Calculated properties

Si on Ga's site with added H near the interface of Al2SiO5 on GaN(0001), at a depth of 3.5 Å in GaN, measured from interface 1 between its Ga face (0001) and Al2SiO5; r²SCAN (remark: one site in one model; shallow levels aren't counted; the passivant doesn't stay bonded at the defect); stable charge with the Fermi level at the VBM of GaN 2 e; stable charge with the Fermi level at the CBM of GaN 0.00 e
nitrogen dangling bond with three Ga neighbours plus an added F atom, near the interface of SiO2 grown on the polar faces of GaN, at a depth of 1.1 Å in GaN, measured from interface 2 between its N face (000-1) and SiO2; HISS (remark: one site in one model; shallow levels aren't counted; a lower structure may be missing; the passivant doesn't stay bonded at the defect; the defect moves or rebonds away from this site); stable charge with the Fermi level at the VBM of GaN 0.00 e; stable charge with the Fermi level at the CBM of GaN -2 e